Computed values

With RPBE on rescaled r2SCAN geometries, we obtain for a self-supporting film (orientation (101), thickness 1.12 nm) of Mo$_2$N (#141) (18-layer slab, Mo-terminated on both sides, surface layer 0.94 Å above the next Mo/N layer before relaxation) a density of states at the Fermi level of 0.721 states/(eV atom).